| compound | space group | method | result | measured |
|---|---|---|---|---|
| lecontite (NH4NaSO4·2H2O) | - | r2SCAN+rVV10 shifted to the HSE06 gap | refractive index at long wavelengths 1.48; electronic permittivity 2.19; refractive index at 589 nm 1.49; birefringence at long wavelengths 0.032; birefringence at 589 nm 0.033; Abbe number 85 | refractive index = 1.453 (lecontite, at 589 nm, greatest principal value) |
| ZnIn2CrO6 | P1 | r2SCAN+U shifted to the HSE06 gap | refractive index at long wavelengths 2.21; electronic permittivity 4.89; refractive index at 589 nm 2.38; birefringence at long wavelengths 0.229; birefringence at 589 nm 0.372; onset of direct absorption at 1 per μm 2.50 eV | - |
| LaYTe3 | Cmcm | r2SCAN+rVV10 shifted to the HSE06 gap | refractive index at long wavelengths 3.02; electronic permittivity 9.13; refractive index at 589 nm 3.45; birefringence at long wavelengths 0.093; birefringence at 589 nm 0.128; onset of direct absorption at 1 per μm 1.53 eV | - |
| K2InVCl6 | P-1 | r2SCAN+U+rVV10 shifted to the HSE06 gap | refractive index at long wavelengths 2.00; electronic permittivity 3.98; refractive index at 589 nm 2.00; birefringence at long wavelengths 0.245; birefringence at 589 nm 0.749; onset of direct absorption at 1 per μm 1.73 eV | - |
| K2MoO3S | C2/m | r2SCAN shifted to the HSE06 gap | refractive index at long wavelengths 1.91; electronic permittivity 3.64; refractive index at 589 nm 1.97; birefringence at long wavelengths 0.178; birefringence at 589 nm 0.233; Abbe number 19 | - |
| PbBiS2F | P4/nmm | r2SCAN shifted to the HSE06 gap+SOC | refractive index at long wavelengths 3.85; electronic permittivity 14.9; refractive index at 589 nm 4.19; birefringence at long wavelengths 1.316; birefringence at 589 nm 1.401; onset of direct absorption at 1 per μm 0.84 eV | - |
| Ba3SiO3(PO4)(OH) | C2 | r2SCAN shifted to the HSE06 gap | refractive index at long wavelengths 1.74; electronic permittivity 3.03; refractive index at 589 nm 1.76; birefringence at long wavelengths 0.027; birefringence at 589 nm 0.029; Abbe number 63 | - |
| BaCaSn | Pnma | r2SCAN shifted to the HSE06 gap | refractive index at long wavelengths 3.74; electronic permittivity 14.0; refractive index at 589 nm 3.55; birefringence at long wavelengths 0.134; birefringence at 589 nm 0.453; onset of direct absorption at 1 per μm 0.70 eV | - |